DFT results

With HSE06 on r2SCAN geometries, we obtain for an H atom (neighbours In at 1.92 Å (which has 5 O), In at 1.97 Å (5 O); nearest O at 2.69 and 2.74 Å) at interstitial H (charge -1; as H on metal; nearest metals In at 1.9 Å, In at 2.0 Å, Zn at 3.3 Å, Zn at 3.3 Å and Ga at 3.3 Å) in amorphous InGaZnO4 (remark: such values missed their lab check, which had only other elements; a learned potential made the glass; usually not the lowest form at this charge) a NQCC C_Q for ²H of 0.053 MHz and a quadrupolar asymmetry parameter η_Q of 0.23.